{"formula": "CsZnP (cesium zinc phosphide)", "sg": "P63/mmc, No. 194", "xc": "r2SCAN", "formation energy [eV per atom]": -0.5}
{"formula": "In4GaPAs4", "sg": "Imm2, No. 44", "case": "-2.4% uniaxial strain along [010]", "xc": "PBEsol", "lowest optical phonon at the zone centre (negative if imaginary) [cm⁻¹]": 41.54}
{"formula": "MgZn4Se5 (magnesium zinc selenide)", "sg": "R-3m, No. 166", "xc": "LDA", "formation energy [eV per atom]": -0.6}
{"formula": "Al6N5P", "sg": "P31m, No. 157", "xc": "r2SCAN", "mean electron effective mass [electron masses]": 0.31}
{"formula": "Cs4H2ClBr", "sg": "P2/m", "case": "at 6 GPa", "xc": "PET-OMAD-S (machine-learned potential)", "lowest optical phonon at the zone centre (negative if imaginary) [cm⁻¹]": -27.76}
{"formula": "SrC2N2Se2", "sg": "C2/c, No. 15", "case": "on the lattice of CaC2N2Se2", "xc": "r2SCAN", "calculated smallest direct gap [eV]": 3.631}
{"formula": "Cs2RbI3 (cesium rubidium iodide)", "sg": "P-3m1, No. 164", "xc": "r2SCAN", "remark": "without LO-TO splitting", "highest zone-center phonon frequency [cm⁻¹]": 84}
{"formula": "BeZnGe2N4", "sg": "I-4, No. 82", "xc": "PET-MAD-S 1.6+D3(BJ) (machine-learned potential)", "volume [Å³ per atom]": 10}
{"formula": "AuIn2 intermetallic", "sg": "C2/c, No. 15", "xc": "PBEsol", "density of states within about 0.2 eV of the Fermi level [states/eV per atom]": 0.367, "Drude plasma energy (mean over directions) [eV]": 7.090, "resistivity times mean free path, ρλ (mean over directions) [10⁻¹⁶ Ω m²]": 10.87}
{"formula": "Ta4GaC2As", "sg": "P-6m2, No. 187", "xc": "SCAN", "formation energy [eV per atom]": -0.5}
{"formula": "Pd5Pb7", "sg": "I4mm", "xc": "SG4", "formation energy [eV per atom]": -0.2}
{"formula": "KNaTiWN4", "sg": "I-4, No. 82", "xc": "r2SCAN", "volume [Å³ per atom]": 16}